First-principles data

ωB97M-V/SMD//B3LYP-D4 with 12 explicit outer waters plus a DLPNO-CCSD(T) correction found without them predicts that the aqueous complexation reaction [In(H₂O)₆]³⁺ + C₆H₅O⁻ = [In(C₆H₅O)(H₂O)₅]²⁺ + H₂O (ligand, in any protonation state: phenolate) (remark: the same calculation in ωB97M-V/SMD missed its lab check; the method's mean absolute error on like measurements is 2.3 log units) has a log K for binding at 25 °C of 7.7. PBE0-D3(BJ)/SMD//B3LYP-D4 with no outer waters gives the reaction [Ga(H₂O)₆]³⁺ + CH₅N ⇌ [Ga(CH₅N)(H₂O)₅]³⁺ + H₂O in aqueous solution (ligand, in any protonation state: methylamine) (remark: the same calculation in ωB97M-V/SMD missed its lab check; the method's mean absolute error on like measurements is 8.8 log units) a log K for binding at 25 °C of 7.4. LC-ωPBE-D3(BJ)/SMD//B3LYP-D4 with no outer waters gives the aqueous equilibrium [Cu(H2O)4]⁺ + CHO2⁻ ⇌ [Cu(CHO2)(H2O)2] + 2 H2O (ligand, in any protonation state: formate) (remark: the same calculation in ωB97M-V/SMD missed its lab check; the method's mean absolute error on like measurements is 8.8 log units) a log K for binding at 25 °C of 6.5. PBE0-D3(BJ)/SMD//B3LYP-D4 with no outer waters predicts that [Sn(H₂O)₅]²⁺ + C₃H₂O₄²⁻ = [Sn(C₃H₂O₄)(H₂O)₂] + 3 H₂O (aqueous) (ligand, in any protonation state: malonate) (remark: the same calculation in ωB97M-V/SMD missed its lab check; the method's mean absolute error on like measurements is 8.8 log units) has a log K for binding at 25 °C of 20.3. PBE0-D3(BJ)/SMD//B3LYP-D4 with no outer waters gives the aqueous equilibrium [Cu(H2O)6]²⁺ + C3H6NO2⁻ ⇌ [Cu(C3H6NO2)(H2O)4]⁺ + 2 H2O (ligand, in any protonation state: β-alaninate) (remark: the same calculation in ωB97M-V/SMD missed its lab check; the method's mean absolute error on like measurements is 8.8 log units) a log K for binding at 25 °C of 20.0. LC-ωPBE-D3(BJ)/SMD//B3LYP-D4 with no outer waters predicts that the complex formation equilibrium C₃H₄N₂ + [Ni(C₃H₄N₂)(H₂O)₅]²⁺ ⇌ [Ni(C₃H₄N₂)₂(H₂O)₄]²⁺ + H₂O in aqueous medium (ligand, in any protonation state: imidazole) (remark: the same calculation in ωB97M-V/SMD missed its lab check; the method's mean absolute error on like measurements is 8.8 log units) has a log K for binding at 25 °C of 4.5. PBE0-D3(BJ)/SMD//B3LYP-D4 with 12 explicit outer waters predicts that the binding of C₆H₄O₂²⁻ to [Ga(C₆H₄O₂)(H₂O)₄]⁺ in water to give [Ga(C₆H₄O₂)₂(H₂O)]⁻ and 3 H₂O (ligand, in any protonation state: catecholate) (remark: the same calculation in ωB97M-V/SMD missed its lab check; the method's mean absolute error on like measurements is 2.2 log units) has a log K for binding at 25 °C of 19.1. ωB97M-V/SMD//B3LYP-D4 with no outer waters predicts that the reaction [Ga(H₂O)₆]³⁺ + C₅H₅N ⇌ [Ga(C₅H₅N)(H₂O)₅]³⁺ + H₂O in aqueous solution (ligand, in any protonation state: pyridine) (remark: this method missed its lab check; the method's mean absolute error on like measurements is 8.1 log units) has a log K for binding at 25 °C of 3.6 and a standard Gibbs free energy of reaction at 25 °C of -20.7 kJ mol⁻¹.